Nb₃VO₁₀ (No. 1); r2SCAN (remark: doubtful); conduction-band effective mass 2.71 m₀
In₂AlGa₃As₄Sb₂ (No. 1); r2SCAN; conduction-band effective mass 0.04 m₀
SrCa4MgO6 (C2/m); vdW-DF-cx (remark: doubtful); conduction-band effective mass 0.59 m₀
NaZnHgGaO4 (I-4); r2SCAN; conduction-band effective mass 0.20 m₀